Q: What does DFT (PBEsol) give for trigonal Sn2Ge5Si (P3m1) ((0001)-plane biaxial strain: -0.8%)?
A: The mean in-plane stress, positive in tension is -1.226 GPa.